Ni2Ge3O8 (C2/m) was studied in LDA+U, where its twist of the spin spiral, by the generalised Bloch theorem equals 221 ° per nm.